Computed values

| Compound | Space group | Case | Functional | Remark | Result |
|---|---|---|---|---|---|
| β-Si3N4 | P63/m | Mg on Si's site next to Ti on Si's site | r²SCAN | some electrons of Mg_Si–Ti_Si(-3) may be the host's own | (-3/-2) triple acceptor level above the valence band 4.50 eV |
| moganite (SiO2) | C2/c | interstitial Si | r²SCAN with HSE06 band edges | further charges may be stable | (-2/-1) double acceptor level above the valence band 6.39 eV; (-2/-1) double acceptor level below the conduction band 1.38 eV |
| X2-Lu2SiO5 | C2/c | Zr on Lu's site, site 8f at 0.14 0.12 0.84 | r²SCAN with HSE06 band edges | - | (0/+1) donor level above the valence band 5.29 eV; (0/+1) donor level below the conduction band 0.96 eV; (-1/0) acceptor level above the valence band 6.11 eV; (-1/0) acceptor level below the conduction band 0.14 eV |
| Sr2Zr3O8 | C2/m | O vacancy, site 4i at 0.4 0 0.55 | HSE06 | further charges may be stable | (+1/+2) double donor level above the valence band 3.54 eV; (+1/+2) double donor level below the conduction band 1.96 eV; (0/+1) donor level above the valence band 4.41 eV; (0/+1) donor level below the conduction band 1.09 eV |
| HfO2 | Pca2_1 | vacancy–Zr complex (V_Hf–Zr_Hf) | PBE0 | Zr_Hf–v_Hf(0) has rearranged away from the named sites; the host may rearrange around Zr_Hf–v_Hf(0); the host may rearrange around Zr_Hf–v_Hf(-1); Zr_Hf–v_Hf can rearrange into a lower defect | (-1/0) acceptor level above the valence band 1.98 eV |
| B2CS | I-42d | N dopant on a C site (N_C) | r²SCAN with HSE06 band edges | - | (0/+1) donor level above the valence band 2.15 eV; (0/+1) donor level below the conduction band 0.07 eV |
| HgCd2S3 | Cc | In dopant on a Cd site (In_Cd), site 4a at 0.5 0.08 0.5 | r²SCAN+rVV10 with HSE06 band edges | - | (0/+1) donor level above the valence band 1.51 eV; (0/+1) donor level below the conduction band 0.01 eV |
| La3CuSiS7 | P6_3 | Mg dopant on a Cu site (Mg_Cu) | HSE06 | - | (0/+1) donor level above the valence band 2.61 eV; (0/+1) donor level below the conduction band 0.06 eV |
| double perovskite Ba2YSbO6 | Fm-3m | Mn on Sb's site | HSE06 | - | (-2/-1) double acceptor level above the valence band 3.29 eV; (-2/-1) double acceptor level below the conduction band 2.44 eV; (-3/-2) triple acceptor level above the valence band 4.17 eV; (-3/-2) triple acceptor level below the conduction band 1.55 eV; (-4/-3) transition level above the valence band 5.64 eV; (-4/-3) transition level below the conduction band 0.09 eV |
| BiSb3Te6 | R-3m | Te vacancy (V_Te), site 18h at 0.16 0.84 0.12 | DD-RSH-CAM | further charges may be stable | (-2/+2) transition level above the valence band 0.13 eV; (-2/+2) transition level below the conduction band 0.25 eV |
| 3R β-CuSCN | R3m | F dopant on a S site (F_S) | r²SCAN with HSE06 band edges | further charges may be stable | (-1/0) acceptor level above the valence band 1.05 eV; (-1/0) acceptor level below the conduction band 2.37 eV |
| LaBi3Te6 | P21/m | Mg on La's site | r²SCAN+rVV10 with HSE06 band edges | - | (-1/+1) transition level above the valence band 0.18 eV; (-1/+1) transition level below the conduction band 0.95 eV |
| cuspidine (Ca4Si2O7F2) | - | O self-interstitial (O_i) | HSE06 | - | (+1/+2) double donor level above the valence band 0.56 eV; (+1/+2) double donor level below the conduction band 5.89 eV; (0/+1) donor level above the valence band 0.94 eV; (0/+1) donor level below the conduction band 5.51 eV; (-2/0) transition level above the valence band 2.93 eV; (-2/0) transition level below the conduction band 3.52 eV |
| orthorhombic CaZrO3 | - | Zr self-interstitial (Zr_i) | r²SCAN with HSE06 band edges | further charges may be stable | (+2/+4) transition level above the valence band 4.31 eV; (+2/+4) transition level below the conduction band 1.33 eV; (+1/+2) double donor level above the valence band 4.63 eV; (+1/+2) double donor level below the conduction band 1.01 eV; (0/+1) donor level above the valence band 5.16 eV; (0/+1) donor level below the conduction band 0.48 eV |
| Na3Sn2ClF6 | R-3c | Tb on Na's site, site 12c at 0 0 0.18 | HSE06 | further charges may be stable; 4f levels left out | (0/+2) transition level above the valence band 3.32 eV; (0/+2) transition level below the conduction band 0.91 eV |
| Sn2P2Se6 | P2_1/c | interstitial H atom (H_i) | r²SCAN+rVV10 with HSE06 band edges | further charges may be stable | (-1/+1) transition level above the valence band 0.95 eV; (-1/+1) transition level below the conduction band 0.76 eV |
| Cd3SiO5 | P4/nmm | N dopant on an O site (N_O), site 8i at 0.25 0.56 0.3 | r²SCAN with HSE06 band edges | - | (-1/0) acceptor level above the valence band 1.57 eV; (-1/0) acceptor level below the conduction band 0.95 eV |
| ordered AlSb0.25As0.75 | P-43m | Mg dopant on an Al site (Mg_Al) | r²SCAN+rVV10 with HSE06 band edges | further charges may be stable | (-1/0) acceptor level above the valence band 0.13 eV; (-1/0) acceptor level below the conduction band 1.23 eV |
| ordered BeTe0.6Se0.4 | I-4m2 | F dopant on a Te site (F_Te), site 4f at 0 0.5 0.64 | HSE06 | further charges may be stable | (-1/+1) transition level above the valence band 1.87 eV; (-1/+1) transition level below the conduction band 0.79 eV |
| AgGaTeSe | Cc | Sr dopant on an Ag site (Sr_Ag) | HSE06 | - | (0/+1) donor level above the valence band 1.28 eV; (0/+1) donor level below the conduction band 0.01 eV |
| CdSc2Se4 | Fd-3m | Zr on Sc's site | DD-RSH-CAM | - | (0/+1) donor level above the valence band 1.69 eV; (0/+1) donor level below the conduction band 0.01 eV |
| rutile SnO2 | P42/mnm | N on O's site | r²SCAN | - | (-1/0) acceptor level above the valence band 1.65 eV |
| AlGeO3 | P-31m | Al vacancy (V_Al) | HSE06 | - | (-3/-2) triple acceptor level above the valence band 2.15 eV; (-3/-2) triple acceptor level below the conduction band 2.88 eV |
| CuNbO3 | P21/c | C on O's site, site 4e at 0.05 0.06 0.81 | r²SCAN with HSE06 band edges | - | (0/+2) transition level above the valence band 0.49 eV; (0/+2) transition level below the conduction band 1.33 eV; (-2/-1) double acceptor level above the valence band 1.42 eV; (-2/-1) double acceptor level below the conduction band 0.40 eV |